First-principles data

According to r2SCAN+rVV10, the band of the O-H stretch of hydrogen-bonded OH bonded to Si (one mode per cell) at the reacting site before the step Zn-O-H* + HfCl4 → Zn-O-HfCl3* + HCl (earlier: ZnMe2 binds at O-H and loses Me as CH4, then H2O replaces the grafted group's Me with OH, releasing CH4) on α-cristobalite SiO2(101) with a single-silanol density of 4.9 nm⁻² (in-plane cell area of 1.6 nm²) has an average length of the bonds undergoing the stretching vibration of 1.002 angstrom, an axial component of the bond's Cartesian interatomic force constant of 32.2 eV/Å² and a H···O hydrogen bond distance of 1.62 angstrom.